PET-MAD-S 1.6 (machine-learned potential) run on ordered In₀.₆Ga₀.₄As₀.₂Sb₀.₈ (R3m) finished: K_0 = 46 GPa
GW (G0W0@PBEsol) run on Li₃NbO₄ (I4/mmm), at 3 GPa finished: theoretical direct gap E_g,dir = 2.848 eV
GGA-PBEsol run on MgZn2Se3 (I-4m2) finished: electron effective mass m* = 0.12 m_0
LDA run on VGe₂ (P6₂22) finished: electronic density of states near the Fermi level (within about 0.4 eV) = 0.532 states/eV per atom
PET-OMAD-S (machine-learned potential) run on Ag5Sn (R32), +2.4% biaxial strain in the (10-10) plane finished: softest optical mode frequency at q = 0 (negative if unstable) = 64.58 cm⁻¹
HISS run on PdCuNiSn₂ (P3m1) finished: theoretical E_gap = 0.00 eV
r²SCAN-L run on CdLuAsS (R3m) finished: electron effective mass m* = 0.22 m_0
LDA run on Rb₂MgICl₃ (Immm) finished: volume per atom = 31.9 A^3/atom
mBEEF run on Rb₅KSOTe (P4mm) (remark: doubtful) finished: hole effective mass (harmonic mean over directions) = 2.539 m_0
GGA-PBEsol run on 2H-BaNiO3 (P63/mmc), +0.75% biaxial strain in the (10-10) plane finished: softest optical mode frequency at q = 0 (negative if unstable) = -35.84 cm⁻¹
HSE run on NbAg₄ (I4/m), on the lattice of NbPd4 finished: theoretical E_gap = 0.00 eV
PET-MAD-S 1.6 (machine-learned potential) run on Fr₂ZnF₅ (P4/mmm) finished: softest optical mode frequency at q = 0 (negative if unstable) = 38.10 cm⁻¹
WC run on Ag₂ScPd₂ (C2/m) finished: ΔH_f = -0.48 eV atom⁻¹
evGW0@PBEsol run on ZnAl2SiN4 (I-42m) finished: theoretical E_gap = 4.76 eV
GGA-PBEsol run on ordered BaScAs₀.₇₅P₀.₂₅ (I4mm) finished: aggregate compressional wave velocity V_P = 3.129 km/s, shear sound speed (polycrystalline) = 1.765 km/s, Debye temperature from elastic wave velocities = 185.1 K
optB86b-vdW run on Ni2PdS4 (Cmmm) finished: electronic density of states near the Fermi level (within about 0.2 eV) = 0.545 states/eV per atom
GGA-PBEsol run on VRhZn (P4/nmm), -1% biaxial strain in the (001) plane finished: total energy per atom referenced to zero strain = 2.055 meV per atom, average in-plane normal stress (+ tensile, − compressive) = -2.440 GPa
r²SCAN run on BaYPt₂ (P4/mmm) finished: ΔH_f = -1.06 eV atom⁻¹
SevenNet-0 (machine-learned potential) run on Ba₂Mg₃Al (R-3m) finished: elastic tensor component C44 = 13.04 GPa, polycrystalline Poisson's ratio ν (Hill average) = 0.290, aggregate compressional wave velocity V_P = 3.541 km/s, shear sound speed (polycrystalline) = 1.926 km/s, Debye temperature from elastic wave velocities = 203.4 K
r²SCAN run on BaCdCu₂Zn (I-4m2), on the lattice of BaCdAu2Zn finished: softest optical mode frequency at q = 0 (negative if unstable) = 57.18 cm⁻¹
r²SCAN run on ordered Mg₀.₅Cd₀.₅S (R3m) finished: a-axis lattice constant = 4.082 Å, c-axis lattice parameter = 19.97 Å, D_calc = 3.473 g/cm^3, average distance from each atom to its closest neighbor = 2.474 Å
OFR2 run on TiTaCu₂ (P2/m) finished: electronic density of states near the Fermi level (within about 0.2 eV) = 0.778 states/eV per atom, mean magnitude of the group velocity on the Fermi surface = 3.949 10⁵ m/s
PBEsol+D3 run on ordered Rb₂KAu₂Br₀.₅Cl₀.₅ (Imm2) finished: volume per atom = 28.4 A^3/atom
HSE run on CaIrRh (Imma) finished: theoretical E_gap = 0.00 eV